Simulation summary

[DFT-r2SCAN] PbLa₂F₂ [P3̄m1]: net moment = 0.00 μB per atom
[DFT-r2SCAN] calcite-type AlBO3 [R-3c]: energy of formation = -2.96 eV per atom
[optB86b-vdW] GaAlPSe [P3̄m1]: computed excess of a free layer's least direct gap over its band gap = 0.17 eV, depth of a free layer's highest filled level below the vacuum's = 5.00 eV, step in the vacuum level across a free layer = 0.00 eV, computed excess of a free layer's band gap over the crystal's = 0.43 eV, net moment of a free layer = 0 μB per nm²
[r2SCAN+U] BaSrFe2O6 [P4/mmm]: largest atomic moment = 3.54 μB, size of the spin polarisation at Fermi level = 80 %, lead of parallel spins over the best other order = 27 meV per magnetic atom
[our DFT code (r2SCAN)] SnS, doped with 10^19.95 cm⁻³ Na, grown at 700 °C with anion share 1: log10 of the holes per cm³ = 20.44, log10 of the compensating charge per cm³ = 15.59, supersaturation = -0.274 eV
[r2SCAN+rVV10] PbBiTcO₇(0001) slab [P3̄]: semilocal ionisation energy = 8.04 eV, semilocal electron affinity = 5.64 eV
[DFT-r2SCAN] La₂Pd₂Cd [P4/mbm]: net moment = 0.00 μB per atom
[r2SCAN+U ΔSCF, scaled to measurement] CsBaF3 [Pnma]: estimated energy of Eu²⁺'s lowest 4f-5d absorption = 3.06 eV
[PBEsol barriers and modes in the five-frequency model] dilute Si in Al (250 °C, −1.5 GPa) (remark: positive pressure is hydrostatic tension): log10 of the solute's D in cm²/s = -15.71
[DFT-r2SCAN] YWN₃(010) slab [Cc]: surface energy = 1.31 J/m²
[DFT-r2SCAN] Na₃MoO₃N [Pmn2₁]: density = 2.98 g/cm³, energy above competing phases = -39 meV/atom, cohesive energy = 4.49 eV/atom
[DFT-r2SCAN] CaRhSi [P2₁3]: density = 4.54 g/cm³, energy above competing phases = 123 meV/atom, cohesive energy = 4.85 eV/atom, states at Fermi level = 0.77 per eV per atom
[DFT-PBE] AcPt(100) slab [Fm3̄m]: work function = 3.08 eV
[DFT-r2SCAN] AmO [P63mc]: volume = 20.0 Å³ per atom
[DFT-r2SCAN] Mg₂ScSbO₆ [R3]: volume = 11.1 Å³ per atom
[DFT-r2SCAN] RaPtSi(100) slab [P2₁3]: work function = 2.72 eV
[a learned potential, on slabs that it relaxed and DFT didn't] PbPtS₃ [Pnma]: mean surface energy of the equilibrium shape, from slabs that a learned potential relaxed and DFT didn't = 0.57 J/m², share of the equilibrium shape on its main form of face, from slabs that a learned potential relaxed and DFT didn't = 42 %, flatness of the equilibrium shape, from slabs that a learned potential relaxed and DFT didn't = 1.45, elongation of the equilibrium shape, from slabs that a learned potential relaxed and DFT didn't = 1.68, sphericity of the equilibrium shape, from slabs that a learned potential relaxed and DFT didn't = 0.84
[DFT-r2SCAN] PrOsGe [P4/nmm]: density = 10.32 g/cm³, states at Fermi level = 0.722 per eV per atom
[DFT-r2SCAN] EuRu₂As₂ [I4/mmm]: density = 8.90 g/cm³, energy above competing phases = -103 meV/atom, cohesive energy = 4.89 eV/atom, states at Fermi level = 0.45 per eV per atom
[DFT-r2SCAN] CaNi₂B₂(001) slab [I4/mmm], NM calculation: work function = 2.21 eV
[DFT-r2SCAN] ordered Rb₀.₅K₀.₅AlSi [Pmma]: energy of formation = -0.13 eV per atom
[DFT-r2SCAN] HgTiTe₂ [P6₃/mmc]: energy of formation = -0.52 eV per atom
[RPBE] In₂Hf₄N₃(0001) slab [P3̄m1]: barrier to splitting gaseous H2 in RPBE = 1.03 eV, transition-state energy for splitting H2 in RPBE = 1.03 eV, energy of H2's fragments side by side in RPBE = 0.41 eV
[VASP (PBE)] Si in Ge(001) under +1% strain exposed to I at Δμ_I = −0.39 eV: surface energy = 0.691 J/m², mean surface stress = -0.552 N/m, distance to a phase boundary = 0.063 eV, segregation energy = -0.101 eV
[DFT-r2SCAN] NiAs-type VP, NM calculation: density = 5.12 g/cm³, cohesive energy = 4.92 eV/atom, states at Fermi level = 0.606 per eV per atom [experimental value: VP (hexagonal, P63/mmc): density 4.7 g/cm³]
[r2SCAN+rVV10] BaP [Fm3̄m]: density = 3.96 g/cm³, energy above competing phases = 450 meV/atom, cohesive energy = 3.68 eV/atom, states at Fermi level = 1.45 per eV per atom
[DFT-r2SCAN] PbCu2SiS4 [P31]: energy of formation = -0.54 eV per atom
[our DFT code (PBE)] Pt₃Au/Ru(0001) slab strained by −1% and held at 200 °C: lowest exchange energy with the second layer = 0.89 eV, M-CO stretch of atop CO = 473 cm⁻¹, C-O stretch of atop CO = 2068 cm⁻¹, desorption temperature = 343 K, CO coverage = 0.23 ML
[DFT-r2SCAN] zircon-type LuPO4 [I41/amd]: hole self-trapping energy = 0.51 eV, depth of the self-trapped hole's level = 1.64 eV
[r2SCAN+rVV10] ThRh2Ge2 [I4/mmm]: net moment = 0.00 μB per atom
[r2SCAN+rVV10] In₃SnI₅(101̄1) slab [P3̄m1]: surface energy = 0.13 J/m²
[HSE (33% exact exchange) defect energies in mass action] ZnTe with 20% CdTe, doped with 10^18.2 cm⁻³ Li and 10^20.7 cm⁻³ S, grown at 770 °C with anion share 0.96: log10 of the holes per cm³ = 18.05, log10 of the compensating charge per cm³ = 15.52, log10 of the solubility per cm³ = 19.95, supersaturation = -0.131 eV